Crystal, Case, Theory, Remark, Result
CH₂C(O)O on O/Ir(111) at an O precoverage of 9.7 atoms/nm², 1.03 nm² surface supercell, rev-vdW-DF2, "the layer rearranges into a higher form than its reference, and a lower one may exist; the search may have missed a lower arrangement of the layer", adsorbate net charge from Bader charge analysis -0.60 e; adsorbate-induced work function change -0.16 eV; upper end of the adsorbate's harmonic vibrational spectrum 3101 cm⁻¹
"surface-bound SiBr₂CH₃ on (210)-oriented TiSi (silicon termination, axial lengths b < c < a)", -, rev-vdW-DF2, -, adsorbate net charge from Bader charge analysis -0.66 e; change in work function due to adsorption of one adsorbate per 0.97 nm² -0.03 eV; upper end of the adsorbate's harmonic vibrational spectrum 3035 cm⁻¹